compound & symmetry & system & functional & remark & result \\
\hline
Si–Si bond scission by aqueous HF$_{2}$⁻ in SiH$_{2}$(OH)-Si(SiH$_{3}$)(GeH$_{3}$)$_{2}$ (SiGe cluster model) & - & 3 further explicit waters, etchant at 1 mol/L, associative path & ωB97M-V/SMD//B3LYP-D4 & this method missed its lab check & gas-phase ΔE$_{el}$ part of the activation Gibbs energy at 25 °C -59.2 kJ/mol; solvation contribution to the Gibbs free energy of activation (implicit solvent, 25 °C) 49.5 kJ/mol; zero-point vibrational energy (ZPVE) contribution to the Gibbs energy of activation at 25 °C 2.2 kJ/mol; thermal enthalpy term in the activation free energy at 25 °C -0.8 kJ/mol; activation entropy term −TΔS‡ at 25 °C 56.5 kJ/mol \\
diamond cubic Si & Fd-3m & B on Si's site, with the pure elements as reservoirs & r2SCAN with HSE06 band edges & not checked against measurements & E$_{form}$ (E$_{F}$ at midgap) 0.71 eV; ground-state defect charge for E$_{F}$ − E$_{V}$ = E$_{g}$/2 -1 e \\
gas-phase dissociation AuMe2(PMe3)⁺ → AuMe2⁺ + PMe3 & - & - & ωB97M-V//ωB97X-D3(BJ) & not checked against measurements & 0 K dissociation energy 2.69 eV \\
gas-phase dissociative ionization e⁻ + 4-ClC6H4NH2 → C6H6N⁺ (SMILES Nc1cc[c]cc1) + Cl + 2 e⁻ & - & parent molecule: 4-chloroaniline & ωB97M-V//ωB97X-D3(BJ) & - & thermochemical onset at 0 K 11.79 eV \\